DFT results

WMoSe4, sheet / RPBE / conduction band minimum below the vacuum level 3.72 eV